When Na₂TmReN₄ in #31 is calculated with hybrid DFT (HSE06) (remark: 4f levels left out), the computed bandgap energy is 3.69 eV.

When U₂SnN₂ in #139 is calculated with DFT (r2SCAN), the electronic density of states at the Fermi level N(E_F) is 0.90 per eV per atom.

We ran r2SCAN+U on SnWF₅ in #15 and found that its formation energy is -2.44 eV per atom.

When Rb₄SnO₄ in #2 is calculated with r2SCAN + SOC, the magnitude of the valence-band spin splitting is 0.00 meV, the k-linear spin-splitting coefficient of the valence band is 0.00 eV Å, the CB spin splitting is 0.00 meV and the spin-splitting parameter α of the conduction band is 0.00 eV Å.